Formula & Symmetry & Method & Remark & Formation energy [eV per atom] \\
\hline
monoclinic BaSb$_{2}$Tl$_{4}$ & C2/m & AM05 & doubtful: it includes the strain energy of another functional's geometry & -0.2 \\
tetragonal BiInNi$_{2}$ & P4mm & HSE06 & - & 0.1 \\